Simulation summary

Compound  Symmetry  Case  Theory  Remark  Result
silicon (100)-(2×1) with a single bromine on each dimer atom  -  etch step (*Si)SiBr3 + *Si-Br → *Si-*Si + SiBr4(g), where the two that stay were already bonded before the step (SiBr4 leaving, with a neighbour's Br; once the site has reacted with 2 HBr), 1.18 nm² slab cell  transition-state theory on rev-vdW-DF2//r2SCAN+rVV10  r2SCAN+rVV10 missed its lab check on barriers; includes the strain of a crowded layer; its electronic state is in doubt  log10 of the rate coefficient for barrier crossing in s⁻¹ at 25 °C 5.8; log10 of the rate coefficient for barrier crossing in s⁻¹ at 250 °C 9.3; log10 of the rate coefficient for barrier crossing in s⁻¹ at 600 °C 11.1
gas-phase protolysis Cu(Me-amd) + HCl → CuCl + HMe-amd  -  HMe-amd: N,N'-dimethylacetamidine, Me-amd: N,N'-dimethylacetamidinate  ωB97X-D3(BJ)  -  distance between the Cu and N atoms of the reacting bond in the first reactant 2.03 Å; first-reactant Mayer bond order for the Cu–N bond that undergoes reaction 0.94; Hirshfeld charge of Cu in the first reactant 0.38 e; r(H-Cl) for the reacting bond of reactant 2 1.28 Å; second-reactant Mayer bond order for the H–Cl bond that undergoes reaction 0.99
amorphous In-Ga-Zn oxide (In:Ga:Zn = 1:2:1)  -  In atom (with a share of the trapped electrons; neighbours O at 2.14, 2.15, 2.21 and 2.41 Å; nearest metal Ga at 2.67 Å; 1.85 Å from the defect) at an O vacancy holding one H (charge -1; as H on metal; the missing O was bonded to 2 In and 1 Ga; nearest metals Ga at 1.6 Å, In at 1.9 Å, In at 2.3 Å, In at 3.2 Å and Zn at 3.3 Å)  LAK on r2SCAN geometries  such values missed their lab check, which had only other elements; a learned potential made the glass; metals trap two of the electrons, and in HSE06 such forms are almost never as stable as charge +1  quadrupole coupling constant C_Q of ¹¹⁵In -304 MHz; asymmetry parameter η of the electric field gradient tensor 0.22
gaseous FeOCl2  -  name: dichlorooxoiron  ωB97M-V without VV10//ωB97X-D3(BJ)  not checked against measurements  static electronic polarizability (αxx + αyy + αzz)/3 9.82 Å³
monoclinic HfO2  P21/c  Cd on Hf's site, in its lowest form at each charge  HSE06  not checked against measurements  (0/2-) defect level above the top of the valence band 1.30 eV; pressure derivative of the (0/-2) level position above the valence-band maximum 3 meV/GPa; pressure coefficient of the (0/-2) transition level relative to the conduction band, as depth below the CBM -3 meV/GPa
amorphous Si36F8O68 representing fluorosilicate glass (SiOF) with 7 at.% F  -  one HCl molecule, min.-energy site, 1 cell, d(center–nearest atom) = 3.23 Å in pristine glass, min. contact d(H···F) = 2.10 Å  r2SCAN+rVV10  not checked against measurements; the glass is a bond-switching model  solution energy E_sol (gas-phase reference, negative = bound) -0.44 eV; zero-point vibrational energy (ZPVE) correction to the solution energy 0.04 eV
gaseous SbBr2  -  name: antimony dibromide  CCSD(T)//ωB97X-D3(BJ)  not checked against measurements  ionization energy without geometry relaxation 8.09 eV; adiabatic ionisation energy 8.07 eV; E(neutral) − E(anion) with both at the neutral equilibrium geometry 1.77 eV
gas-phase reaction TaF5 → TaF4 + F  -  -  ωB97M-V//PBE0-D3(BJ)  -  reaction enthalpy at 298 K 573.6 kJ mol⁻¹
cubic GaAs  F-43m  shear displacement of 1/2[1-10] across the (111) slip plane, shuffle-set slip, εzz = +3% (z along the slip-plane normal), with the work term for the corresponding constant stress  r2SCAN  not checked against measurements  unstable stacking fault energy γ_usf with relaxation only normal to the slip plane 1304 mJ/m²; fractional slip displacement at the energy maximum, relaxed only along the plane normal 0.5; peak restoring shear stress from the GSFE curve, normal-only relaxation 10.79 GPa
borosilicate glass (Si30B8O72 model, Si:B = 15:4)  -  reaction Si-O + HF → Si-F + H-O of one molecule with one Si-O bond, scission of a representative 1.63 Å bond, with 4 O around the attacked silicon and 2 Si subtending 124° at the leaving oxygen  r2SCAN+rVV10  the glass is a bond-switching model  zero-point energy correction to the pre-reaction complex energy (relative to the free gas and the empty glass) 0.07 eV; ZPE correction to the reaction energy (from the gas-phase molecule and pristine glass) 0.09 eV
isolated neutral Cs–Ta atom pair  -  lowest-energy state found, with respect to the isolated atoms  scalar-relativistic ωB97M-V  not checked against measurements  interaction energy ΔE_int at 0.9 Å 493.2 eV; interaction energy ΔE_int at 1 Å 318.0 eV; interaction energy ΔE_int at 1.1 Å 208.9 eV
otherwise hydrogen-terminated Si(001) 2x1 surface  -  reaction Si2H5* + H* → SiH2* + SiH4(g) (elimination from an adsorbed fragment; the group's SiH3 leaves with the other site's H) at neighbouring atoms of two dimers in one row (Ge-Si2H5 and Ge-H), in-plane supercell area 2.36 nm²  HSE06-D3(BJ)//r2SCAN+rVV10  not checked against measurements  reaction energy with products at infinite separation 1.15 eV; reaction energy ΔE before by-product desorption, products adsorbed 0.82 eV; desorption energy of the gaseous product 0.33 eV